MoP (space group P-6m2), free-standing 2.05 nm diameter [0001] nanowire, 73 atoms per repeat, as Mo37P36 by RPBE on rescaled r2SCAN geometries (remark: this method missed its lab check on elements' work functions) -> work function 4.24 eV
gaseous Te(NEt2)(OH), name: (diethylamido)(hydroxo)tellurium by ωB97M-V//ωB97X-D3(BJ) (remark: not checked against measurements; the ion is at best metastable) -> adiabatic ionization energy 7.36 eV
the second transition state in the aqueous cleavage of the Si-Si bond of SiH(SiH3)F-SiH3 (a cluster model of silicon) by acid hydrolysis with H3O⁺, 3 further explicit waters, etchant at 1 mol/L, associative path; at this point: Si-Si breaks and 2 H transfers by B3LYP-D4/C-PCM -> Si–Si(leaving group) distance 2.930 Å, abs(ν_imag) 114 1/cm
C diffusion along the Σ9 (111)/(-1-15)[1-10] asymmetric tilt grain boundary in fcc Cu by PBEsol (remark: the same calculation in r2SCAN missed its lab check; metastable, as the host can rebuild around the defect) -> C interstitial migration barrier along [1-10] 0.44 eV, C interstitial migration barrier along [11-2] 1.77 eV